Q: What does DFT (r2SCAN) give for an O atom (bonded to 2 Ga and 1 Zn; to 2 Ga and 2 Zn without the defect; 3.64 Å from the defect) at interstitial H (charge +1; as a hydroxyl; nearest metals Ga at 2.4 Å, Zn at 2.4 Å, Zn at 2.5 Å, Zn at 2.8 Å and Ga at 2.9 Å) in glassy InGaZnO4 (remark: such values missed their lab check; a learned potential made the glass)?
A: The ¹⁷O C_Q is 4.95 MHz and the EFG asymmetry parameter η is 0.82.